slab model of the orthorhombic Pca21 Hf0.5Zr0.5O2 (011) surface (free-standing, 8 cation layers), polar c axis, layer-by-layer Hf/Zr ordering, coverage of 4 H2O on each face with 1 H⁺ relocated from the positive to the negative face, both per 37 Å² | r2SCAN+rVV10 (remark: not checked against measurements; some molecules are loosely bound and turn easily; sensitive to the arrangement of H) | vacuum level on the side the polarization points toward minus that on the opposite side 0.18 eV